First-principles data

When tetragonal Mn2Fe2AuZn in P4/nmm is calculated with r²SCAN, the D_calc is 9.60 g/cm^3, the E_hull (compound itself excluded from the hull) is 103 meV per atom, the atomisation energy per atom is 3.53 eV per atom and the N(EF) is 0.39 per eV per atom.

We ran PBE on tetragonal LaAsTe in P4/nmm and found that its D_calc is 6.60 g/cm^3, its atomisation energy per atom is 4.44 eV per atom and its N(EF) is 0.35 per eV per atom.

When orthorhombic LiLaS2 in Pnma is calculated with r²SCAN, the D_calc is 3.96 g/cm^3 and the atomisation energy per atom is 5.00 eV per atom.

We ran PBE on tetragonal Cu4TiS4 in I-42m and found that its D_calc is 4.51 g/cm^3, its E_hull (compound itself excluded from the hull) is -56 meV per atom and its atomisation energy per atom is 4.13 eV per atom.

We ran r²SCAN on cubic LaYNi4 in F-43m and found that its D_calc is 8.17 g/cm^3, its E_hull (compound itself excluded from the hull) is 30 meV per atom, its atomisation energy per atom is 4.74 eV per atom and its N(EF) is 0.42 per eV per atom.

We ran PBE on cubic BeV2O4 in Fd-3m and found that its D_calc is 4.66 g/cm^3, its E_hull (compound itself excluded from the hull) is 32 meV per atom, its atomisation energy per atom is 6.23 eV per atom and its N(EF) is 0.38 per eV per atom.

When NbMo2N2 in P63/mmc (no spin) is calculated with r²SCAN, the D_calc is 9.08 g/cm^3, the atomisation energy per atom is 6.15 eV per atom and the N(EF) is 0.36 per eV per atom.

We ran PBE on orthorhombic CsYZnTe3 in Cmcm and found that its D_calc is 4.93 g/cm^3, its E_hull (compound itself excluded from the hull) is -24 meV per atom and its atomisation energy per atom is 3.33 eV per atom. As measured, it has a density of 5.229 g/cm³ (orthorhombic, 153 K, X-ray density).